In-Ga-Zn oxide (amorphous, 2:3:1 metal atomic ratio), O atom (bonded to 2 Ga and 1 Zn; 2.83 Å from the defect) at interstitial H (charge +1; as a hydroxyl; nearest metals Ga at 2.4 Å, Ga at 2.5 Å, Ga at 2.8 Å, Ga at 2.8 Å and In at 3.2 Å) | r2SCAN (remark: not checked against measurements; a learned potential made the glass; without the cell's charged background, about 0.2 eV higher per unit of positive charge; with the core hole its sign may differ) | O 1s binding energy shift without final-state effects, relative to the O average in the defect-free film 0.26 eV | initial-state O 1s core-level binding energy shift relative to the same atom in the defect-free structure 0.18 eV
the reaction SiH2I2* → SiH2I* + I* on Si/Ti-terminated C54-TiSi2(131) (axes a < b < c) | RPBE//rev-vdW-DF2 (remark: not checked against measurements; an adsorbate has partly split) | ΔE_r (each adsorbed species calculated separately) -1.15 eV
quartz (silicon(IV) oxide) (No. 154), Os(Si) defect, net spin 0 μB at charge 0 and 1 μB at charge -1, in a metastable form at charge -1 | HSE06 (remark: the spin is unsure; a lower electronic state was found; such energies were too low in their lab check) | vertical emission energy for recombination of a conduction band electron with the defect in charge state 0 0.96 eV | vertical electron photoionization energy of the defect in charge state -1 4.43 eV | vertical PL energy, valence band hole captured by the defect at q = -1 3.39 eV | vertical optical ionization energy, hole to the valence band, initial charge state 0 6.86 eV
cubic beryllium selenide (BeSe) (No. 216), intrinsic-type stacking fault on the (111) plane | r2SCAN | fault energy per unit area 38.7 mJ/m² | unrelaxed fault energy 40.7 mJ/m²
SiH3F on the (321) surface of molybdenum | r2SCAN+rVV10//rev-vdW-DF2 (remark: the same calculation in rev-vdW-DF2 missed its lab check; some starts fell apart, so it may be short-lived) | adsorption energy (negative values indicate binding) -2.69 eV | E_form (ref. HF(g), SiH4(g), H2(g)) -3.84 eV
bare (0001) face of ruthenium, tricarbonyl(2,3-dimethylbutadiene)ruthenium adsorbed on a full inhibitor layer of ethanol (bound by EtOH → C2H5O* + ½ H2; 5.7 per nm²), less one molecule per cell,, 1.57 nm² cell | r2SCAN+rVV10 (remark: not checked against measurements; it binds more strongly between the inhibitors) | molecular ΔE_ads (negative for binding) -0.44 eV
amorphous Si3N4 film surface with NH2 and NH site densities of 4.3 and 4.3 nm⁻², respectively, reaction Hf(NMe2)4 → HfC8H24N4* (in which the surface's N-Si bond parts; Hf(NMe2)4 = tetrakis(dimethylamido)hafnium), 1.16 nm² cell | r2SCAN+rVV10 (remark: one patch of a glass that a learned potential made; the slab has a lower form) | N–Si separation at the saddle point for the bond that forms 2.48 Å | d_TS(N–Si) of the bond cleaved in the reaction 2.26 Å | lower limit of the transition-state imaginary frequency 215 cm^-1
hexagonal tantalum disilicide (TaSi2) (No. 180), vacancy-mediated Au diffusion, on Ta's site, paired with a vacancy of Ta | PBEsol on r2SCAN geometries (remark: not checked against measurements) | binding energy of the solute–vacancy pair (positive values mean binding) 0.20 eV
trisilylamine adsorbed on 4H-SiC(0001), with one H on each top Si atom, coverage 1.02 per nm², intact | r2SCAN+rVV10 (remark: not checked against measurements) | E_ads (negative for stable adsorption) -0.33 eV
trigonal tantalum heminitride (Ta2N) (No. 164), randomly distributed substitutional W on Ta sites, 12.1 per 100 lattice sites, or 18% of the Ta sites, atoms at rest, averaged over directions | PBEsol + Kubo-Greenwood (remark: not checked against measurements; a cell changed shape, which a film might not allow) | electrical resistivity in the T → 0 limit 29.5 μΩ-cm | ρ_res/c (c = defect concentration) 2.4 μΩ cm per % of sites
cubic elemental silicon (Si) (No. 227), Si-site Bi at the (111) ISF, charge +1 | r2SCAN (VASP) (remark: not checked against measurements) | segregation energy at the site closest to the fault plane (negative = bound) -0.069 eV
amorphous In-Ga-Zn oxide (In:Ga:Zn = 1:1:4), O atom (bonded to 1 In, 1 Ga and 1 Zn; to 1 In, 1 Ga and 2 Zn without the defect; 2.10 Å from the defect) at an O vacancy holding one H (charge -1; as H on metal; the missing O was bonded to 1 In, 1 Ga and 2 Zn; nearest metals Zn at 1.6 Å, In at 1.6 Å, Zn at 2.1 Å, Zn at 2.4 Å and Ga at 2.9 Å) | r2SCAN (remark: not checked against measurements; a learned potential made the glass; it may ionize in a larger cell; metals trap two of the electrons, and in HSE06 such forms are almost never as stable as charge +1; without the cell's charged background, about 0.2 eV higher per unit of positive charge; with the core hole its sign may differ) | O 1s binding energy shift without final-state effects, relative to the O average in the defect-free film -0.40 eV | initial-state O 1s core-level binding energy shift relative to the same atom in the defect-free structure -0.24 eV
gas-phase dissociative ionization e⁻ + AlH3(NEtMe2) → AlH3 + NEtMe2⁺ + 2 e⁻ | r2SCAN-D4//ωB97X-D3(BJ) (remark: not checked against measurements) | thermodynamic energy threshold E_thr at 0 K 8.71 eV
bare monoclinic HfO2(001), ordered monolayer of the alcohol C12H26O (R-OH → RO* + H*, R = dodecyl, H* on a surface anion) | r2SCAN+rVV10 on rev-vdW-DF2 geometries (remark: not checked against measurements; a small difference, which magnifies errors; at one density or more, includes a rearrangement of the surface) | reaction energy ΔE_r per molecule inserted into the monolayer (from 2.53 to 3.79 molecules/nm², negative if downhill) -3.3 eV
pair of neutral Mn and W atoms in vacuum, lowest electronic state found, head-on collision, by centre-of-mass energy | scalar-relativistic r2SCAN (remark: not checked against measurements; lacks spin-orbit coupling, which matters here) | minimum interatomic separation R_min in a collision at 1 eV 1.647 Å | minimum interatomic separation R_min in a collision at 3 eV 1.555 Å | minimum interatomic separation R_min in a collision at 10 eV 1.411 Å | minimum interatomic separation R_min in a collision at 30 eV 1.246 Å | minimum interatomic separation R_min in a collision at 100 eV 1.036 Å
gaseous IrCp(CO)(py)⁻, doublet, anion of: carbonyl(cyclopentadienyl)(pyridine)iridium | ωB97X-D3(BJ) | Hirshfeld spin population on the carbonyl ligand 0.01 | Hirshfeld spin population on the pyridine ligand 0.98
bare m-ZrO2(-111) with adsorbed N2O, coverage 0.75 per nm², intact | r2SCAN+rVV10 | shortest adsorbate–surface O–Zr distance 2.54 Å | largest Δd(N-O) on adsorption 0.011 Å | largest N-N bond length change upon adsorption -0.008 Å
InGaZnO4 (P2/m), Li on Zn's site next to interstitial H, with its cations ordered, in its lowest form at each charge | HSE06 (remark: not checked against measurements) | trace of the relaxation volume tensor for q = +1, E_F at the VBM 3.4 Å3 | Ω_rel for q = +1 with E_F at the conduction-band minimum 7.1 Å3
gas-phase reaction [InCl2(OtBu)]2 → 2 InCl2(OtBu) | a collision-limit estimate on CCSD(T)//PBE0-D3(BJ) (remark: not checked against measurements) | log₁₀ of the upper-bound high-pressure-limit rate coefficient in s⁻¹ at 200 °C -8.5 | log₁₀ of the upper-bound high-pressure-limit rate coefficient in s⁻¹ at 300 °C -3.3 | log₁₀ of the upper-bound high-pressure-limit rate coefficient in s⁻¹ at 400 °C 0.3
the reaction HCO* → CH* + O* on Al/Ni-terminated NiAl(110) | rev-vdW-DF2 | transition-state C–O bond length for the bond being broken 1.73 Å | modulus of the imaginary harmonic frequency of the transition structure on a rigid slab 449 cm^-1 | net Bader charge of the adsorbate at the transition state -1.77 e | ΔZPE‡ (forward) -0.06 eV
adsorbed Ti(NH3)Br3 on N/Ti-terminated TiN(100) | rev-vdW-DF2 | shortest Ti-N distance (adsorbate Ti, surface N) 1.94 Å | d_min(Ti_ads-Ti_surf) 3.01 Å | shortest Br-Ti distance (adsorbate Br, surface Ti) 2.68 Å | shortest N-Ti distance (adsorbate N, surface Ti) 2.62 Å | Ti–Br bond length in the adsorbate 2.54 Å | Ti–N bond length in the adsorbate 2.33 Å
non-crystalline TiO2, one H2O molecule, at one cell's lowest site, centred 2.39 Å from the nearest atom of the undisturbed glass, closest contact H to O 1.56 Å, at rest | r2SCAN+rVV10 (remark: a learned potential made the glass; for the intact gas, which may also react with the glass) | q_Bader(molecule) 0.00 e | max. bond length (molecule) 1.001 Å | largest atomic displacement u_max (glass atoms only) 0.23 Å | host strain energy 0.54 eV
pair of neutral Sc and Lu atoms in vacuum, lowest electronic state found, the interaction energy over the bare nuclei's repulsion | scalar-relativistic r2SCAN (remark: not checked against measurements) | Coulomb screening function at an internuclear distance of 1.3 Å 0.00212 | Coulomb screening function at an internuclear distance of 1.4 Å 0.00147 | Coulomb screening function at an internuclear distance of 1.5 Å 0.00102 | Coulomb screening function at an internuclear distance of 1.6 Å 0.000694 | Coulomb screening function at an internuclear distance of 1.8 Å 0.000287 | Coulomb screening function at an internuclear distance of 2 Å 8.49e-05
sapphire (aluminum(III) oxide), Va(O) defect, in its lowest form at each charge | HSE06 (remark: not checked against measurements) | trace of the relaxation volume tensor for q = +2, E_F at the VBM 3.9 Å3 | Ω_rel for q = +2 with E_F at the conduction-band minimum 20.3 Å3 | rate of change of the formation energy with equibiaxial tensile strain in (001), charge +2, Fermi level at the top of the valence band 60 meV/% | minimum ∂E_form/∂ε over orientations, uniaxial tension along [100] with lateral relaxation, charge state +2, Fermi level at E_v 10 meV/% | formation energy change per unit tensile strain under [100] uniaxial stress, highest value over orientations, q = +2, E_F at the valence band maximum 26 meV/%
ionizing electron–Sb(CF3)3 collision yielding a rearranged Sb(CF3)2 cation, neutral CF3 and 2 free electrons in the gas phase | r2SCAN-D4//ωB97X-D3(BJ) (remark: not checked against measurements) | thermodynamic energy threshold E_thr at 0 K 10.75 eV
an isolated pair of neutral As and Sb atoms, lowest electronic state found | scalar-relativistic r2SCAN | highest occupied molecular orbital (HOMO) energy at r = 2.2 Å -6.53 eV
CaTiO3 (perovskite), (001) film clamped to the lattice of SrMoO3, space group Pmn21, pseudocubic axes a ≤ b | PBEsol (remark: not checked against measurements) | a-axis lattice constant 3.951 Å | length of lattice vector b 3.951 Å | c lattice parameter 3.717 Å | cell volume divided by the number of formula units 58.03 Å3 | avg. ∠M–X–M (X = anion linking MX₆ octahedra) 153.1 °
bare Rh(111), F atom (bonded to C) of intact adsorbed CF, coverage 1.01 per nm² | PBEsol ΔSCF on r2SCAN+rVV10 geometries (remark: not checked against measurements) | ΔBE(F 1s) vs. F bonded to H in HF(g) (adsorbate-free surface work function Φ added) -3.21 eV
bare (110) face of tungsten, reaction Zr(NMe2)4 → C8H23N4Zr* + H* (by C-H scission; Zr(NMe2)4 = tetrakis(dimethylamido)zirconium) at a full inhibitor layer of (dimethylamino)trimethylsilane (bound by SiMe3(NMe2) → SiC5H14N* + ½ H2; 2.0 per nm²), less one molecule per cell,, 1.48 nm² cell | r2SCAN+rVV10 (remark: other bonds change too) | atoms-in-molecules (AIM) charge of the reacting W atom at the transition state 0.25 e | atoms-in-molecules (AIM) charge of the reacting C atom at the transition state 0.12 e | atoms-in-molecules (AIM) charge of the reacting H atom at the transition state -0.14 e
single-layer NbOI2 with the NbOI2 structure, at +2% strain along the metal-oxygen chain axis with the other axis held, uniform polarization reversal at fixed lattice | r2SCAN+rVV10 (remark: not checked against measurements) | switching barrier 70.57 meV per 8-atom cell
a free-standing (10-10) film of 8 cation layers cut from α (corundum, R-3c) Al2O3, indexed on a 4.8 × 4.8 × 13.0 Å cell, 2×1 cell, bare, doped with 1 Y for Al per 123 Å² cell, dopants in the second cation layer | r2SCAN+rVV10 (remark: not checked against measurements) | solution energy (taking up bixbyite Y2O3 and giving off corundum) -1.147 eV per Y | dopant-induced shift in the vacuum-level step ΔE_vac (dopant side minus far side) 0.09 eV
isolated Ru atom on substrate-free single-layer h-BN with a 21.8° misorientation tilt boundary of pentagons and heptagons having homonuclear B-B bonds, where it lands from above | r2SCAN+rVV10 (remark: this method missed its lab check) | height above the mid-plane of the sheet 2.13 Å